Calculated properties

Calculations on Co2CrAl (Fm-3m) with r2SCAN yield a bulk modulus B0 of 216 GPa.
With r2SCAN, we obtain for Pd₄Cu₃In₂ (C2/m, monoclinic) a resistivity × MFP, worst axis of 13.6 ×10⁻¹⁶ Ω m².
Calculations on NbFe₅ (F4̄3m, cubic) with r2SCAN yield a bulk modulus B0 of 171 GPa.
Calculations on KBa₂TcO₆ (P2₁/c, monoclinic) with r2SCAN yield an average QTAIM charge of K of 0.82 e, an average QTAIM charge of Ba of 1.63 e, an average QTAIM charge of Tc of 2.74 e and an average QTAIM charge of O of -1.14 e.
With r2SCAN, we obtain for CsCaAlF₆ (Imma, orthorhombic) an average electron effective mass of 0.53 m_0.
With r2SCAN, we obtain for TaCrB₂ (Amm2, orthorhombic) a D(EF) of 0.52 per eV per atom.
Calculations on AgInP2O7 (P21/c) with r2SCAN yield a Pugh's ratio B/G of 2.32, a longitudinal elastic wave velocity (vl) of 5.19 km s⁻¹, a transverse acoustic velocity of 2.71 km s⁻¹, a Debye velocity of 3.03 km s⁻¹, a TD of 385 K and a minimum lattice thermal conductivity κ_min of 1.1 W/m·K.
Calculations on Sr₂MnTiO₆ (P4/mmm, tetragonal) with r2SCAN+U shifted to the HSE06 gap yield a computed E_onset − Eg of 0.45 eV, a direct-transition absorption onset at α = 10 × 10⁴ cm⁻¹ of 2.66 eV, a 589 nm absorption coefficient due to k-conserving transitions of 0.079 per μm and an ideal solar cell efficiency for a 0.5 μm thick absorber with direct absorption only of 14.1 %.
With r2SCAN, we obtain for Ba₂Au₅Ge₂ (P4/mmm, tetragonal) a number of 4p electrons per germanium atom in filled states of 3.4 and a DOS-weighted average of E − EF over occupied Ge 4p states of -3.58 eV.
With r2SCAN, we obtain for TaNbMnB₄ (Imm2, orthorhombic) a real part of the relative permittivity at 633 nm of 1.3 and an imaginary part of the dielectric function at 633 nm of 22.
Calculations on Ag₃F₅ (C2/m, monoclinic) with r2SCAN yield a number of 4d electrons per silver atom in filled states of 9.5, a DOS-weighted average of E − EF over occupied Ag 4d states of -2.40 eV, a number of 2p electrons per fluorine atom in filled states of 5.7 and a DOS-weighted average of E − EF over occupied F 2p states of -4.11 eV.
With r2SCAN, we obtain for La₈Sn₅Bi (I4̄, tetragonal) an average QTAIM charge of La of 1.36 e, an average QTAIM charge of Sn of -1.85 e and an average QTAIM charge of Bi of -1.64 e.
With r2SCAN, we obtain for Ca₂ScPaN₄ (P2/m, monoclinic) a [101]-direction electron mass of 0.37 m_0, a me*[010] of 0.45 m_0 and an electron effective mass along a direction 2° from [101̄] of 1.9 m_0.
Calculations on C18H15F4IrNO (P-1) with r2SCAN+rVV10 yield an average QTAIM charge of N of -1.25 e, an average QTAIM charge of H of 0.04 e, an average QTAIM charge of Ir of 0.60 e, an average QTAIM charge of C of 0.22 e, an average QTAIM charge of O of -1.21 e and an average QTAIM charge of F of -0.68 e.
With r2SCAN, we obtain for Ca₂ZnAl₃ (Cm, monoclinic) an ε2 at 0.5 eV excluding the intraband (Drude) term of 24, an ε2 at 0.75 eV excluding the intraband (Drude) term of 36, an ε2 at 1 eV excluding the intraband (Drude) term of 22, an ε2 at 1.25 eV excluding the intraband (Drude) term of 19, an ε2 at 1.5 eV excluding the intraband (Drude) term of 27 and an ε2 at 2 eV excluding the intraband (Drude) term of 30.
Calculations on nickel(II) antimonate (NiSb₂O₆) (P321, trigonal) with r2SCAN+U yield an average QTAIM atomic volume of Ni of 8.2 Å³, an average QTAIM atomic volume of Sb of 9.0 Å³ and an average QTAIM atomic volume of O of 11.8 Å³.
Calculations on Rb₂Y₂HfS₆ (C2/m, monoclinic) with r2SCAN + spin-orbit coupling yield a spin splitting of the valence band of 0.00 meV, a k-linear spin-splitting coefficient of the valence band of 0.00 eV Å, a spin splitting ΔCB of 0.00 meV and a spin-splitting coefficient αCB of 0.00 eV Å.
With r2SCAN, we obtain for Ni8SbAs2 (C2/m) an absorption cross section per unit volume of a small sphere in water from 400 to 700 nm of 18 μm²/μm³ and an absorption cross section per unit volume of a small sphere in water from 700 to 1350 nm of 4.8 μm²/μm³.
With r2SCAN, we obtain for Mn2FeIr (I-4m2) an average QTAIM charge of Mn of 0.58 e, an average QTAIM charge of Fe of 0.32 e and an average QTAIM charge of Ir of -1.48 e.
Calculations on Ba₄GeBr₃ (P2/c, monoclinic) with r2SCAN+rVV10 yield a germanium electric field gradient (Vzz) of 0.90 ×10²¹ V/m², a η of the EFG at Ge of 0.58, an abs(CQ) for Ge of 4.26 MHz and a highest nuclear quadrupole resonance frequency of germanium of 0.691 MHz.
Calculations on La8O3N4 (C2/m) with r2SCAN yield a number of 2p electrons per nitrogen atom in filled states of 3.9 and a DOS-weighted average of E − EF over occupied N 2p states of -2.94 eV.
With r2SCAN+rVV10, we obtain for CsIClF (R3m, rhombohedral) a fluorine electric field gradient (Vzz) of 16.8 ×10²¹ V/m² and a η of the EFG at F of 0.00.
Calculations on C₁₇H₁₇N₃O₄ (P1, triclinic) with r2SCAN + spin-orbit coupling yield a spin splitting of the valence band of 0.00 meV and a spin splitting ΔCB of 0.00 meV.
With r2SCAN+rVV10, we obtain for C₂₂H₄F₈O₂ (P1̄, triclinic) a number of 2p electrons per carbon atom in filled states of 2.5, an occupied C 2p band center relative to the valence band maximum of -5.49 eV, a number of 1s electrons per hydrogen atom in filled states of 0.7, an occupied H 1s band center relative to the valence band maximum of -5.96 eV, a number of 2p electrons per oxygen atom in filled states of 4.6 and an occupied O 2p band center relative to the valence band maximum of -3.15 eV.